Simulation summary

r2SCAN+rVV10 run on (103) stannite Ag2CdSnS4 surface, outermost layer S, subsurface Sn, from the bulk band edges finished: VBM depth below vacuum = 5.83 eV